Compound & Symmetry & Case & Method & Theoretical smallest valence-to-conduction band gap at the same k-point [eV] \\
\hline
orthorhombic ordered Sn$_{0.125}$Si$_{0.375}$Ge$_{0.5}$ & Pmm2, orthorhombic & -1% biaxial strain in the (001) plane & GGA-PBE & 0.367 \\
rhombohedral lead titanium oxide & R3m, rhombohedral & on the lattice of BaTiO3 & GW (G0W0@PBE) & 4.336 \\